Simulation summary

Q: What does r2SCAN+rVV10 give for a surface Al atom (bonded to 8 Al, and to F of the adsorbate; 0.3 Å above the adsorbate-free surface's top heavy atom; one of 2 alike) beside the adsorbed product of the step WF6 → WF5* + F* on Al(111) (clean surface) (coverage 0.91 × 10¹⁴ cm⁻²) (remark: the product may have lower forms)?
A: The shortest Al-Al bond distance is 2.79 angstrom, the largest bonded Al–Al distance is 3.01 angstrom and the r(Al_surf–F_ads) is 1.68 angstrom.